| formula | space group | case | method | remark | result | experiment |
|---|---|---|---|---|---|---|
| zirconium disulphide | C2/m, No. 12 | S_{Zr}× (site 2 of 2), 36-atom cell | DD-PBE0 | - | calculated max. energy gap near EF 1.714 eV; calculated energy gap between occupied and unoccupied states 1.714 eV | undoped ZrS2 (C6, P-3m1): band gap = 1.68 eV (indirect) |
| Cd₂Hg₂Se₃Te | P1, No. 1 | Ga_{Hg} (next to 2 Se and 2 Te), 1 in 8 | hybrid DFT (HSE06) | - | calculated max. energy gap near EF 0.462 eV; calculated energy gap between occupied and unoccupied states 0.000 eV | - |
| MgCdZnO₃ | C2/m, No. 12 | Cd_{Mg}×, 36-atom cell | hybrid DFT (HSE06) | - | calculated max. energy gap near EF 2.167 eV; calculated energy gap between occupied and unoccupied states 2.167 eV | - |
| GaAl₄As₂Sb₃ | I4̄m2, No. 119 | Cd_{Ga}, 1 in 5 | hybrid DFT (HSE06) | - | calculated max. energy gap near EF 1.718 eV; calculated energy gap between occupied and unoccupied states 0.000 eV | - |
| Ba2HfSe4 | P21/m | Lu substituting for Hf, 1 in 4 | r2SCAN+rVV10 | - | calculated max. energy gap near EF 2.026 eV; calculated energy gap between occupied and unoccupied states 0.000 eV | - |
| Ga₅AlN₆ | Pmm2, No. 25 | Oᵢ×, 48-atom cell | DFT (r2SCAN) | - | calculated max. energy gap near EF 2.400 eV; calculated energy gap between occupied and unoccupied states 2.400 eV | - |
| KTlO₂ | R3̄m, No. 166 | - | hybrid DFT (HSE06) | - | calculated max. energy gap near EF 2.082 eV; calculated energy gap between occupied and unoccupied states 2.082 eV | - |
| copper diarsenate | C2/c, No. 15 | V_{O}× (site 3 of 4), 44-atom cell | hybrid DFT (HSE06) | not the ground state | calculated max. energy gap near EF 2.384 eV; calculated energy gap between occupied and unoccupied states 2.384 eV; maximum local spin moment 0.805 μ_B | - |
| LaTaN2O | Fmm2 | - | HSEsol | - | calculated max. energy gap near EF 1.771 eV; calculated energy gap between occupied and unoccupied states 1.771 eV | LaTaN2O (perovskite): optical gap = 2.0 eV (powder, from absorption onset wavelength, diffuse reflectance) |
| Ba₆ZrO₈ | I4/mmm, No. 139 | - | DFT (r2SCAN) | - | calculated max. energy gap near EF 3.028 eV; calculated energy gap between occupied and unoccupied states 3.028 eV | - |
| CsLi₂H₃O₃ | P2₁/m, No. 11 | P_{O} (site 2 of 3), 8.33% P | DFT-PBEsol | - | calculated max. energy gap near EF 2.335 eV; calculated energy gap between occupied and unoccupied states 0.353 eV | - |
| Sc₃GaN₄ | Pmmm, No. 47 | - | DFT (LDA) | - | calculated max. energy gap near EF 0.303 eV; calculated energy gap between occupied and unoccupied states 0.303 eV | - |
| In₇GaSe₆S₂ | P3m1, No. 156 | Cd_{In} (site 2 of 7), 1 in 21 | DD-r2SCANH | - | calculated max. energy gap near EF 0.953 eV; maximum local spin moment 0.130 μ_B | - |
| Cd₂Hg₂SeTe₃ | Amm2, No. 38 | S_{Te} (site 2 of 2), 1 in 12 | hybrid DFT (HSE06) | - | calculated max. energy gap near EF 0.540 eV; calculated energy gap between occupied and unoccupied states 0.540 eV | - |
| In₂Ga₅AlP₈ | P3m1, No. 156 | V_{Ga}× (site 4 of 5), 48-atom cell | DD-r2SCANH | doubtful: the moment doesn't fit the electron count, so bands are partly filled on this k-mesh | calculated max. energy gap near EF 0.681 eV; calculated energy gap between occupied and unoccupied states 0.000 eV; net spin magnetisation per cell 1.996 μ_B; maximum local spin moment 0.341 μ_B | - |
| CsClF₂ | Pnnm, No. 58 | V_{F}×, 32-atom cell | HISS | doubtful | calculated max. energy gap near EF 4.279 eV | - |